Calculated properties

In3GaTe4 (R-3m), (11-20) surface, 4.3 Å film / HSE06 / E_vac − E_VBM 5.58 eV
W3O8 (P2/c), Mo substituting for W (site 1 of 2), 1 in 12 / PBEsol (remark: doubtful) / substitution energy E_sub 0.02 eV
Zr2SeTe3 (Pm, #6), nanosheet, 1 ML / rev-vdW-DF2 / workfunction 5.05 eV
intermetallic Sc2Zn3Al(10-10) surface (P63/mmc, #194), 4.5-Å-thick slab / HSE06 (remark: doubtful: it includes the strain energy of another functional's geometry) / surface energy γ 1.37 J/m²
Y5SiSe4(100) surface (I4/m, #87), 9.0-Å-thick slab / HSE06 (remark: doubtful) / workfunction 2.61 eV
Ti4AuAsN2 (P-6m2, #187) / HSE06 / DOS near EF (about ±0.2 eV) 0.326 states/eV per atom
rhombohedral LaCuO3, lead at the copper position (Pb_{Cu}), 1 in every 8 substituted / HSE06 (remark: doubtful: the cells may differ in a second way, such as a distortion that only some of them made, so their differences needn't come from the stated change) / DOS near EF (about ±0.4 eV) 0.101 states/eV per atom
CoPt2 (P-62m), (10-10) surface, 18.9 Å film / PBEsol / DOS near EF (about ±0.2 eV) 1.102 states/eV per atom / spin polarization around the Fermi energy -60.50 % / largest on-site spin moment 2.075 Bohr magnetons
Ti2PtSiGe (Pmc21, #26) / PET-MAD-S 1.6 (machine-learned potential) / VRH shear modulus G 79.32 GPa / E_VRH 201.4 GPa / highest Gamma-point phonon wavenumber of the calculated cell 406.4 cm-1 / mixing energy relative to Ti2PtSi2 and Ti2PtGe2 in the P4/mbm structure -1.946 meV/atom / polycrystalline Poisson's ratio ν (Hill average) 0.270 / polycrystalline longitudinal sound velocity 5.441 km s⁻¹
intermetallic Mn2Fe3Ni2 (C2/m, #12) / HSE06 (remark: not the ground state) / magnetic moment per atom 2.43 μB per atom
monoclinic germanium(IV) oxide(001) surface, 7.0-Å-thick slab / HISS / CBM depth below vacuum 4.50 eV
intermetallic AuAg (P-3m1, #164), neutral gold vacancy (V_{Au}), calculated in a cell of 36 atoms / r2SCAN / average outward displacement of the defect's nearest neighbors -0.054 Å / maximum host-atom displacement Δr_max 0.063 Å
w-boron nitride (P63mc, #186), gallium at the boron position (Ga_{B}), 1 in every 36 substituted / HSE06 / substitution energy E_sub 4.84 eV
Bi2Sb2SeTe5 (C2/m), neutral Sb-on-Te antisite (next to 3 Bi), 40-atom cell, from the pure elements / LDA / formation energy 0.74 eV
intermetallic Co3CuAl4 (P4/mmm, #123), cadmium at the aluminum position (Cd_{Al}) (13-fold site), 1 in every 16 substituted / r2SCAN+SOC / DOS near EF (about ±0.4 eV) 0.364 states/eV per atom
CsSnF2Br(010) surface (Cm, #8), 10.7-Å-thick slab / HSE12s / CBM depth below vacuum 2.12 eV
intermetallic VAu(100) surface (P21/m, #11), 5.5-Å-thick slab / LDA / DOS near EF (about ±0.2 eV) 0.894 states/eV per atom
intermetallic Hf2Au2In(101) surface (P42/mnm, #136), 10.2-Å-thick slab / PBEsol / theoretical energy gap 0.00 eV
intermetallic Ti4RuPd(110) surface (P4/mmm, #123), 8.6-Å-thick slab / OFR2 (remark: doubtful: it includes the strain energy of another functional's geometry) / surface energy γ 2.19 J/m²
rubidium thallium indium iodide (RbTlIn2I4) (P2/m, #10), neutral indium-on-thallium antisite defect (In_{Tl}), calculated in a cell of 32 atoms / HISS / theoretical widest DOS gap near the Fermi level EF 2.609 eV / theoretical HOMO-LUMO gap 2.609 eV
intermetallic Cr2WPt (Ama2, #40) / r2SCAN (remark: doubtful: it includes the strain energy of another functional's geometry) / formation energy per atom 0.11 eV atom⁻¹
In3GaScAlP6 (C2, #5) / PBEsol / atomic volume 23.6 Å3/atom
Ba3ZnN2O (P4/mmm, #123), phosphorus at the nitrogen position (P_{N}), 1 in every 8 substituted / LAK (remark: doubtful: it includes the strain energy of another functional's geometry) / substitution energy E_sub -0.48 eV
TiSiO4 (titanium orthosilicate) (P-421m, #113), (001) facet, 11.4-Å-thick slab / HSE06 / CBM depth below vacuum 2.65 eV
intermetallic Au4Ga3 (Fmm2, #42) / PBEsol / DOS near EF (about ±0.4 eV) 0.379 states/eV per atom
Mg2ZnS2Se (Cmc21), (110) surface, 6.0 Å film / HISS / E_vac − E_VBM 7.30 eV
ZnMoO4 (C2/c) / MACE-MPA-0 (machine-learned potential) / θD from elastic constants 357.6 K
intermetallic MgNi3 (P63/mmc, #194) / EAM (force field) (remark: doubtful: it relaxed to a cell whose proportions differ from the given one's by over 8%) / atomic volume 14.9 Å3/atom
Mg4Ir2GeSi (P-6m2, #187), antimony at the germanium position (Sb_{Ge}), 1 in every 4 substituted / r2SCAN+SOC (remark: doubtful: it includes the strain energy of another functional's geometry) / substitution energy E_sub 0.48 eV
In2AlPSb2(100) surface (I-4m2, #119), 8.8-Å-thick slab / LDA / CBM depth below vacuum 4.13 eV
calcium rhodium gallium silicide (CaRh2GaSi) (P4/nmm, #129), (100) facet, 4.1-Å-thick slab / SOGGA / DOS near EF (about ±0.2 eV) 0.660 states/eV per atom
intermetallic YMn8Fe4 (I4/mmm, #139), neutral manganese vacancy (V_{Mn}) (10-fold site), relative to the pure elements, supercell of 26 atoms / PBEsol (remark: doubtful: it relaxed to a cell whose proportions differ from the given one's by over 8%) / formation energy 1.61 eV